Calculated properties

PET-OMat-S (machine-learned potential) run on S6 Se1 Sn2 Ta1 Te1 V1 (P3m1) (remark: doubtful: it includes the strain energy of another functional's geometry) finished: energy of mixing from Ta2Sn2S6TeSe and V2Sn2S6TeSe in the P3m1 structure = -16.50 meV/atom